Calculated properties

Task: estimate the PBEsol on HSE06 geometries result for the point defect K$_{Ga}$ in monoclinic gallium(III) oxide (charge +1, spin 3/2, on the Ga site with 4 O at a mean 1.84 Å, about C1 symmetry, nucleus: O with 3 Ga at 1.86 to 2.05 Å, 5.41 Å from the atom with the most spin) (remark: a lower, rearranged state exists).
Answer: isotropic hyperfine parameter a for ¹⁷O -13.1 MHz, electron–nuclear dipolar coupling constant T for ¹⁷O (A∥ = A$_{iso}$ + 2T) -13.7 MHz, ¹⁷O NQCC 1.16 MHz and N↑ − N↓ in the atom's Voronoi cell 0.258 electrons

Task: estimate the r2SCAN on HSE06 geometries result for Os on Hf's site in monoclinic HfO2 (space group P21/c) (charge +1, spin 3/2, about C1 symmetry, nucleus: O with 1 Os at 1.89 Å and 2 Hf at 2.11 to 2.20 Å, 1.89 Å from the atom with the most spin) (remark: in a test radical the isotropic part was over 25% off the all-electron value).
Answer: isotropic hyperfine parameter a for ¹⁷O -9.48 MHz and electron–nuclear dipolar coupling constant T for ¹⁷O (A∥ = A$_{iso}$ + 2T) 5.24 MHz

Q: What does DD-PBE0 on HSE06 geometries give for the (V$_{Si}$–Ti$_{Hf}$) defect complex in hafnium orthosilicate (space group I4$_{1}$/amd, No. 141) (charge -3, spin 1/2, about Cs symmetry, nucleus: O with 2 Hf at 2.05 to 2.12 Å and 1 O at 2.21 Å, with the most spin)?
A: The isotropic hyperfine parameter a for ¹⁷O is -66.4 MHz, the electron–nuclear dipolar coupling constant T for ¹⁷O (A∥ = A$_{iso}$ + 2T) is -131 MHz, the ¹⁷O NQCC is -14.8 MHz and the N↑ − N↓ in the atom's Voronoi cell is 0.873 electrons.

Q: What does DD-PBE0 on HSE06 geometries give for the (Mg$_{Al}$–Cl$_{O}$) defect complex in sapphire (aluminum oxide) (charge +1, spin 1/2, about C1 symmetry, nucleus: O with 3 Al at 1.85 to 1.96 Å and 1 Mg at 2.22 Å, 2.65 Å from the atom with the most spin) (remark: this charge is never the stable one)?
A: The isotropic hyperfine parameter a for ¹⁷O is -4.86 MHz, the electron–nuclear dipolar coupling constant T for ¹⁷O (A∥ = A$_{iso}$ + 2T) is -4.78 MHz, the ¹⁷O NQCC is 2.94 MHz and the N↑ − N↓ in the atom's Voronoi cell is 0.025 electrons.

Q: What does PBEsol on HSE06 geometries give for Os on Ti's site in rutile TiO2 (space group P42/mnm) (charge +1, spin 3/2, about D2h symmetry, nucleus: O with 1 Os at 1.96 Å and 2 Ti at 1.99 to 2.00 Å, 1.96 Å from the atom with the most spin, mean of 2 alike)?
A: The isotropic hyperfine parameter a for ¹⁷O is 0.82 MHz, the electron–nuclear dipolar coupling constant T for ¹⁷O (A∥ = A$_{iso}$ + 2T) is 2.32 MHz, the ¹⁷O NQCC is -3.45 MHz and the N↑ − N↓ in the atom's Voronoi cell is 0.104 electrons.

Q: What does r2SCAN on HSE06 geometries give for the point defect Y$_{Sn}$ in cassiterite (stannic oxide) (charge +1, spin 1, about C2v symmetry, nucleus: O with 2 Sn at 2.16 Å and 1 Y at 2.40 Å, with the most spin, mean of 2 alike) (remark: in a test radical the isotropic part was over 25% off the all-electron value)?
A: The isotropic hyperfine parameter a for ¹⁷O is -43.8 MHz and the electron–nuclear dipolar coupling constant T for ¹⁷O (A∥ = A$_{iso}$ + 2T) is -55.0 MHz.

Q: What does r2SCAN on HSE06 geometries give for the (Sc$_{Zr}$–Nb$_{Zr}$) defect complex in m-zirconium dioxide (charge -1, spin 1/2, about C1 symmetry, nucleus: O with 1 Nb at 2.13 Å and 3 Zr at 2.16 to 2.28 Å, 2.13 Å from the atom with the most spin) (remark: in a test radical the isotropic part was over 25% off the all-electron value)?
A: The isotropic hyperfine parameter a for ¹⁷O is -0.64 MHz and the electron–nuclear dipolar coupling constant T for ¹⁷O (A∥ = A$_{iso}$ + 2T) is -2.15 MHz.

Task: estimate the HSE06 result for Hg on In's site in bixbyite In2O3 (space group Ia-3) (charge 0, spin 1/2, on the In site with 6 O at a mean 2.19 Å, about C2 symmetry, nucleus: O with 1 Hg at 2.13 Å and 3 In at 2.19 to 2.23 Å, with the most spin, mean of 2 alike).
Answer: isotropic hyperfine parameter a for ¹⁷O -44.4 MHz, electron–nuclear dipolar coupling constant T for ¹⁷O (A∥ = A$_{iso}$ + 2T) -35.6 MHz, ¹⁷O NQCC -5.51 MHz, quadrupole asymmetry parameter 0.29, N↑ − N↓ in the atom's Voronoi cell 0.210 electrons and net s-electron spin within the atom's projector augmented-wave sphere 0.007 electrons